C4H4BrCsN2O3 in P21/c, (100) surface, ending in H over H and O; r2SCAN+rVV10; γ_surf: 0.2 J/m^2
AlB2-type HfB2 in P6/mmm, (10-11) surface, ending in B over Hf; r²SCAN; γ_surf: 3.0 J/m^2
Nb3VSe6 in P6322, (10-10) surface, ending in half a plane of Nb2Se4 over Nb2VSe4; r²SCAN; γ_surf: 1.3 J/m^2
Ti2CaO4 in Cmcm, (1 3 0) surface, top layer CaO, then 2 O; r2SCAN+U; γ_surf: 1.1 J/m^2
CoY3 in Pnma, (1 0 0) surface, top layer 2 Y, then Co; r²SCAN; γ_surf: 1.1 J/m^2
La3Si6N11 in P4bm, (110) surface, ending in half a plane of La over 2 N; r²SCAN; γ_surf: 2.1 J/m^2
Bi3RhO7 in C2221, (110) surface, ending in 2 Bi over 2 O; r²SCAN; γ_surf: 0.7 J/m^2
CuAu-type IrNb, (1 0 0) surface, top layer a half layer of Ir, then Nb; r²SCAN; γ_surf: 2.8 J/m^2
AuTaTe5 in Cmcm, (010) surface, ending in Te over 4 Te; r2SCAN+rVV10; γ_surf: 0.2 J/m^2
CuYO3 in Pbcm, (1 0 0) surface, top layer YO2, then O; r²SCAN; γ_surf: 1.1 J/m^2
Ba3Si2As4 in C2/c, (0 0 1) surface, top layer Si, then As; r2SCAN+rVV10; γ_surf: 0.5 J/m^2
Mg2CaSb2 in P-3m1, (0001) surface, top layer Mg, then Sb; r2SCAN+rVV10; γ_surf: 0.7 J/m^2
potassium acid oxalate in P21/c, (1 1 -2) surface, top layer O, then K; r2SCAN+rVV10; γ_surf: 0.2 J/m^2
Mg7Cu2O9 in P-1, (1 -2 1) surface, top layer 2 O, then Cu2Mg7O5; r²SCAN; γ_surf: 0.8 J/m^2
matlockite-type samarium oxychloride, (0 0 1) surface, top layer Cl, then Sm; r²SCAN; γ_surf: 0.2 J/m^2
α-zinc orthovanadate, (1 1 0) surface, top layer O, then a half layer of O and ZnVO; r²SCAN; γ_surf: 0.8 J/m^2
alpha-Sr2GeN2, (0 0 1) surface, top layer Sr2GeN2, then Sr2GeN2; r²SCAN; γ_surf: 0.5 J/m^2
Ni3Mo2O11Te in C2/m, (1 1 0) surface, top layer O, then Ni, O (out of MoO2), MoO (out of MoO2), O and O; r2SCAN+U; γ_surf: 0.7 J/m^2
GaLiRb2F6 in R-3m, (01-12) surface, top layer Rb, then F; r²SCAN; γ_surf: 0.3 J/m^2
Na3InP2O8 in C2/m, (0 0 1) surface, top layer a half layer of Na, then O; r²SCAN; γ_surf: 0.6 J/m^2
silver ditungstate in P-1, (0 1 1) surface, top layer Ag, then O; r²SCAN; γ_surf: 0.5 J/m^2
Al4NiY in Cmcm, (1 0 0) surface, top layer Al4NiY, then Al4NiY; r²SCAN; γ_surf: 1.5 J/m^2
CuTi2O2(PO4)2 in P21/c, (100) surface, ending in half a plane of Cu over O; r²SCAN; γ_surf: 1.0 J/m^2
Ni2MnGa in Fm-3m, (110) surface, ending in Ni2MnGa over Ni2MnGa; r²SCAN; γ_surf: 1.6 J/m^2